Computed values

When decomposition of surface-bound CF into carbon and F adatoms on Ir(100) is calculated with rev-vdW-DF2 (remark: not checked against measurements), the reaction energy (each species adsorbed separately) is 0.00 eV.
When a C atom (in C2H5Zn; bonded to 3 H and C) of reacted ZnEt2 (split into C2H5Zn (on O) and C2H5 (on Zn)) on hydroxylated wurtzite ZnO(0001) surface with 5.6 OH per nm² in bridge sites (adsorbed at an areal density of 0.92/nm²) is calculated with r2SCAN ΔSCF on r2SCAN+rVV10 geometries (remark: not checked against measurements; the slab has an unscreened polarization field; other products may be lower), the core-level C 1s binding-energy shift (relative to C bonded to 3 H and C in gaseous ZnEt2) is -2.29 eV, the initial-state part of the C 1s shift (relative to C bonded to 3 H and C in gaseous ZnEt2) is -1.32 eV and the final-state (screening) part of the C 1s shift (relative to C bonded to 3 H and C in gaseous ZnEt2) is -0.97 eV.
When polar orthorhombic (Pca21) ZrO2 with La on 3.12% of the cation sites and Cl on 1.56% of the anion sites (stress-free, one quasi-random Zr31LaO63Cl cell, uniform polarization reversal with the polar and spacer layers swapping roles) is calculated with HSE06 on r2SCAN+rVV10 geometries (remark: the band's highest image may be no saddle; another path to the same state is lower), the computed band gap (at the transition state) is 5.70 eV.
When rock salt GaN with Be on 12.5% of the cation sites and Hf on 12.5% of the cation sites (stress-free, one quasi-random Ga36Be6Hf6N48 cell) is calculated with PBEsol (remark: not checked against measurements), the lattice constant a is 4.268 Å.
When the band of the symmetric Mo-O stretch of O bonded to C and two Mo (mixed with the symmetric Mo-C stretch of C bonded to three Mo, O and W; one mode per cell) at the reacting site after the step W(CO)6 → W(CO)5* + CO* on Mo(110) with no preadsorbed species (1.1 nm² per periodic cell) is calculated with rev-vdW-DF2 (remark: the product may have lower forms), the mean length of the stretching bonds is 2.152 Å.
We ran PBEsol on HSE06 geometries on a Hg-on-Si substitution (HgSi) in 4H-SiC (4H polytype, charge 0, spin 1, on the hexagonal site of Si, about Cs symmetry, nucleus: Hg with 4 C at 2.12 to 2.21 Å, part of the defect, 2.21 Å from the atom with the most spin) (remark: the isotropic part lacks core polarization) and found that its isotropic ¹⁹⁹Hg hyperfine coupling a is -335 MHz and its axial ¹⁹⁹Hg hyperfine coupling b (A∥ = a + 2b) is -78.1 MHz.
We ran RPBE//rev-vdW-DF2 on the reaction Rh(CH2CHCH)* → Rh* + CH2CHCH* on Al/Rh-terminated RhAl(110) precovered with 11.9 Al per nm² (slab cell with a surface area of 1.01 nm²) (remark: the saddle has no imaginary mode on a rigid slab; the surface itself rearranges) and found that its activation barrier from the adsorbed reactant is 0.34 eV and its reverse activation barrier from the separately adsorbed products is 1.03 eV.
When one impact of a neutral 25 eV Ar atom on fluorinated monoclinic HfO2(-111) at a coverage of 18.3 F nm⁻² (incident at 75° from the normal, on a line that passes 0.66 Å from F 1.8 Å above the top and 1.29 Å from F 1.0 Å above the top, slab at 0 K) is calculated with PBEsol on r2SCAN geometries (remark: not checked against measurements; one trajectory, not a mean; too near zero to tell its sign), the lasting energy change (of the relaxed slab and whatever left it, at rest, over the untouched slab and the free projectile) is 0.35 eV.
We ran r2SCAN on an O atom (bonded to 3 In and 1 Zn; 3.10 Å from the defect) at an O vacancy (charge 0; the missing O was bonded to 2 In, 1 Ga and 1 Zn; nearest metals Ga at 1.6 Å, In at 1.9 Å, Zn at 2.3 Å, In at 2.7 Å and Ga at 3.0 Å) in non-crystalline In–Ga–Zn oxide with [In]:[Ga]:[Zn] = 1:1:2 (remark: such values missed their lab check; a learned potential made the glass; includes a lasting rearrangement of the glass) and found that its quadrupole coupling C_Q of ¹⁷O is -3.02 MHz and its field-gradient asymmetry η is 0.56.
We ran HSE06 on r2SCAN+rVV10 geometries on a monolayer of ZrS2 atop a polar Al2Se3 monolayer isostructural with α-In2Se3 (1×1 stacked on 1×1, lattice mismatch accommodated by straining the polar layer, polarized away from ZrS2 with its sixfold-coordinated side in contact) (remark: not checked against measurements) and found that its computed band gap is 1.86 eV.
When Zr diffusion via vacancies in RuTi (space group Pm-3m) (occupying the Ti lattice site, associated with a missing Ti atom) is calculated with r2SCAN (remark: not checked against measurements; an upper bound; activation energies built on it missed their lab check), the migration barrier (in all three dimensions) is 2.64 eV and the top of the highest hop in which the guest moves (above the lowest guest-vacancy pair) is 2.47 eV.
When Mn on Ga's site next to Si on Ga's site in wurtzite GaN (space group P63mc) (charge 0, spin 5/2, about Cs symmetry, nucleus: Ga with 4 N at 1.91 to 1.96 Å, 3.18 Å from the atom with the most spin) is calculated with DD-PBE0 on HSE06 geometries (remark: the isotropic part lacks core polarization), the isotropic ⁶⁹Ga hyperfine coupling a is 8.88 MHz and the axial ⁶⁹Ga hyperfine coupling b (A∥ = a + 2b) is 0.64 MHz.
When the reaction O-H* + Si(OEt)4 + H2O → O-Si(OEt)3* + EtOH + H2O (first ligand exchange) on hydroxylated α-cristobalite SiO2(101) (single silanols, 4.9 OH/nm²) (A_cell = 1.63 nm²) is calculated with HSE06-D3(BJ)//r2SCAN+rVV10 (remark: r2SCAN+rVV10 missed its lab check on barriers; a higher saddle may lie on the way), the activation barrier (from the adsorbed state) is 1.40 eV, the transition-state energy (relative to the separated reactants) is -0.70 eV and the reverse barrier (from the adsorbed products) is 1.32 eV.
When rutile-phase TiO2 containing 1 Bi in place of Ti and 1 F in place of O per 16 formula units (lowest-energy supercell configuration found, free of stress, orthorhombic Fmm2, axes of the undistorted rutile cell, a ≤ b) is calculated with PBEsol on r2SCAN+rVV10 geometries (remark: not checked against measurements; the rutile cell can't hold a distortion that may lower it), the mean Born effective charge of O along a is -2.94 e, the mean Born effective charge of O along b is -2.94 e, the mean Born effective charge of O along c is -3.64 e, the mean Born effective charge of F along a is -1.76 e, the mean Born effective charge of F along b is -1.76 e and the mean Born effective charge of F along c is -1.80 e.
We ran r2SCAN on an In atom (bonded to 5 O; 2.85 Å from the defect) at interstitial H (charge +1; as a hydroxyl; nearest metals Zn at 2.5 Å, In at 2.6 Å, In at 2.6 Å, Zn at 2.7 Å and In at 2.8 Å) in a-InZnO (In:Zn = 2:1) (remark: not checked against measurements; a learned potential made the glass; without the cell's charged background, about 0.2 eV higher per unit of positive charge; with the core hole its sign may differ) and found that its initial-state In 1s binding-energy shift (relative to its element's mean in the defect-free film) is 0.14 eV and its initial-state In 1s binding-energy shift (relative to the same atom without the defect) is 0.12 eV.
We ran optB88-vdW//rev-vdW-DF2 on surface reaction SiH3CH3* → CH3* + SiH3* over Si-terminated C54-phase TiSi2(111) pre-covered by 8.8 Br atoms per square nanometre (slab cell with a surface area of 1.36 nm²) (remark: the same calculation in rev-vdW-DF2 missed its lab check on clean surfaces' barriers; the layer has a lower arrangement that the search missed; the surface itself rearranges; the search may have missed a lower arrangement of the layer; may include a further rebuilding of the surface; the layer is metastable; only an estimate, as no saddle converged; it binds differently on the clean surface) and found that its energy of the transition state less that on the clean surface, both relative to the gas is 1.56 eV.